LaYGe₂ (Amm2, #38) was studied in PBEsol, where its incompressibility equals 77 GPa. ordered In₀.₂₅Ga₀.₇₅Sb₀.₅As₀.₅ (R3m, #160) was studied in PET-OMat-S (machine-learned potential), where its incompressibility equals 48 GPa. ZrCu₂Al (P6₃/mmc, #194) was studied in MACE-MPA-0 (machine-learned potential), where its incompressibility equals 129 GPa. TiMoGe (Pmm2, #25) was studied in SevenNet-0 (machine-learned potential), where its incompressibility equals 170 GPa. PdNiSn₄ (R3̄m, #166) was studied in PBEsol, where its incompressibility equals 94 GPa. Within PBEsol, MgSnPbTe3 (Imm2) is found to have an incompressibility of 47 GPa. Within MACE-MPA-0 (machine-learned potential), Ta₂HfW₃ (Cmmm, #65) is found to have an incompressibility of 259 GPa. Within HSE06+D3(BJ), Zr2SSeTe2 (P3m1) is found to have an incompressibility of 39 GPa. ZrMo₂N₃ (R32, #155) was studied in PBEsol, where its incompressibility equals 331 GPa. Within PET-OMat-S (machine-learned potential), ordered Na₂Se₀.₂₅S₀.₇₅ (Pm3̄m, #221) is found to have an incompressibility of 23 GPa. Within PBEsol, ScAuS₂ (R3̄m, #166) is found to have an incompressibility of 70 GPa. Within HSE06, Mo₂ZnC (P6̄m2, #187) is found to have an incompressibility of 217 GPa. Bi₄As₂S₃ (P3̄m1, #164) was studied in PET-MAD-S 1.6+D3(BJ) (machine-learned potential), where its incompressibility equals 45 GPa. Within r²SCAN, V₂MnRu₂Ir (I4/mmm, #139) (remark: not the ground state) is found to have an incompressibility of 230 GPa. ordered In₀.₅Ga₀.₅Se (P2₁/m, #11) was studied in HISS, where its incompressibility equals 14 GPa. Within MACE-MPA-0 (machine-learned potential), Ti₂Pt₃ (C2/m, #12) is found to have an incompressibility of 206 GPa. ScNb₅ (Cmmm, #65) was studied in PET-MAD-S 1.6 (machine-learned potential), where its incompressibility equals 118 GPa. Within PBEsol, Na2AcLuTe4 (P2/m) is found to have an incompressibility of 30 GPa. Within MACE-MPA-0 (machine-learned potential), ScCo2ZnGe2 (P-3m1) is found to have an incompressibility of 112 GPa. Within PBEsol, Sc₃GaN (P6₃/mmc, #194) is found to have an incompressibility of 90 GPa. Within PBEsol, CdScInO₄ (Imma, #74) is found to have an incompressibility of 146 GPa. Pd₃AgCu₂ (P4/mmm, #123) was studied in PET-OMAD-S (machine-learned potential), where its incompressibility equals 157 GPa. ordered Cs₀.₅K₀.₅NaSe (P4mm, #99) was studied in PBEsol, where its incompressibility equals 21 GPa. Within PET-MAD-S 1.6 (machine-learned potential), FrNa₂AsTe₄ (I4̄2m, #121) is found to have an incompressibility of 17 GPa. NaYBi₂O₆ (R3, #146) was studied in PBEsol, where its incompressibility equals 101 GPa. Within PBEsol, Zn2SnS4 (I-42m) is found to have an incompressibility of 39 GPa. Within PBEsol, Ga2B3As3Sb2 (Imm2) is found to have an incompressibility of 92 GPa. Mo₂Al (I4/mmm, #139) was studied in EAM (force field) (remark: doubtful: it relaxed to a cell whose proportions differ from the given one's by over 8%), where its incompressibility equals 154 GPa. Hf₄Al₂CN (P3̄m1, #164) was studied in PET-MAD-S 1.6 (machine-learned potential), where its incompressibility equals 141 GPa. Within rVV10, GaSBr (Pmn21) is found to have an incompressibility of 23 GPa. Within PBEsol, ordered AgAlSeTe₀.₅S₀.₅ (P1, #1) is found to have an incompressibility of 44 GPa. Tl₂NaIrF₆ (Fm3̄m, #225) was studied in PET-MAD-S 1.6 (machine-learned potential), where its incompressibility equals 50 GPa.